Computed values

According to vdW-DF-cx, Cu3Au-type Ni3Pt (remark: doubtful: it includes the strain energy of another functional's geometry) has a formation enthalpy of -0.06 eV per atom.

According to r²SCAN+rVV10, hexagonal MoVP2F2 [P-6m2] has a formation enthalpy of -0.77 eV per atom.

According to r²SCAN, trigonal TiOsSb [P31m] has a formation enthalpy of -0.26 eV per atom.

According to PET-MAD-S 1.6 (machine-learned potential), trigonal NbMoSe2S2 [P3m1] (remark: doubtful: it includes the strain energy of another functional's geometry) has a formation enthalpy of -0.96 eV per atom.

At the GGA-PBE level, orthorhombic YCr2Fe4Ge6 [Cmcm] shows a formation enthalpy of -0.25 eV per atom.

According to SevenNet-0 (machine-learned potential), cubic PbSnHfZrO6 [F-43m] has a formation enthalpy of -2.44 eV per atom.

At the GGA-PBE level, TiPtSi [F-43m] (remark: doubtful: it includes the strain energy of another functional's geometry) shows a formation enthalpy of -0.94 eV per atom.

According to DFT-LDA, tetragonal Pb2CuO2Cl2 [I4/mmm] has a formation enthalpy of -1.25 eV per atom.

According to rev-vdW-DF2, orthorhombic Ge2SSe [Pmn2_1] has a formation enthalpy of -0.31 eV per atom.

At the GGA-PBEsol level, Pt2InSb [Pmn21] shows a formation enthalpy of -0.43 eV per atom.

At the MACE-MPA-0 (machine-learned potential) level, Ba2RuSnO6 [P4/mmm] shows a formation enthalpy of -2.08 eV per atom.

At the WC level, orthorhombic Mg3ZnF8 [Immm] (remark: doubtful: it includes the strain energy of another functional's geometry) shows a formation enthalpy of -3.21 eV per atom.

According to SevenNet-l3i5 (machine-learned potential), rhombohedral CaCu2ZrSn2 [R3m] has a formation enthalpy of -0.41 eV per atom.

According to GGA-PBE, MgY2C2 [P-6m2] has a formation enthalpy of 0.16 eV per atom.

According to r²SCAN, orthorhombic MoGeO4 [Cmmm] (remark: doubtful: it includes the strain energy of another functional's geometry) has a formation enthalpy of -1.93 eV per atom.

At the SCAN level, orthorhombic K4BiPO5 [Amm2] (remark: doubtful: it includes the strain energy of another functional's geometry) shows a formation enthalpy of -1.62 eV per atom.

According to GGA-PBEsol, rhombohedral InGa4As4Sb [R3m] has a formation enthalpy of -0.22 eV per atom.

According to r²SCAN+D3(BJ), Sn3GeS4Se4 [P-3m1] has a formation enthalpy of -0.40 eV per atom.

According to r²SCAN, cubic IrInAs [F-43m] has a formation enthalpy of -0.13 eV per atom.

At the MACE-MPA-0 (machine-learned potential) level, trigonal LaBiAl2O6 [P-3m1] shows a formation enthalpy of -2.66 eV per atom.

When TlBr (Pm-3m) is measured, the formation enthalpy is -172.4 kJ/mol (298 K). According to GGA-PBE, CsCl-type thallium(I) bromide [Pm-3m] has a formation enthalpy of -0.90 eV per atom.

According to PBE+U, tetragonal LiNi2F6 [P4_2nm] has a formation enthalpy of -2.36 eV per atom.

At the GGA-PBE level, tetragonal Al2TaRu3 [P4/mmm] shows a formation enthalpy of -0.66 eV per atom.

At the DFT-LDA level, monoclinic InGa2AlP4 [Cm] shows a formation enthalpy of -0.37 eV per atom.

According to PET-OMAD-S (machine-learned potential), rhombohedral Al2PAs [R3m] has a formation enthalpy of -0.49 eV per atom.

According to LAK, hexagonal TiAl3C3 [P6_3/mmc] (remark: doubtful: it includes the strain energy of another functional's geometry) has a formation enthalpy of -0.36 eV per atom.

According to GGA-PBEsol, orthorhombic VWC2 [Pmm2] has a formation enthalpy of -0.16 eV per atom.

At the PET-MAD-S 1.6 (machine-learned potential) level, trigonal TiTa5Al2C4 [P3m1] shows a formation enthalpy of -0.72 eV per atom.

According to MACE-MPA-0 (machine-learned potential), orthorhombic Ni2GeTi [Pmmn] has a formation enthalpy of -0.51 eV per atom.

At the r²SCAN level, a two-dimensional (2D) nanosheet of WPtS4 (remark: doubtful: it includes the strain energy of another functional's geometry) shows a formation enthalpy of -0.39 eV per atom.

According to PET-MAD-S 1.6 (machine-learned potential), orthorhombic TaNbP2 [Imm2] has a formation enthalpy of -1.06 eV per atom.

At the GGA-PBEsol level, AgHgH3 [Pm-3m] shows a formation enthalpy of 0.63 eV per atom.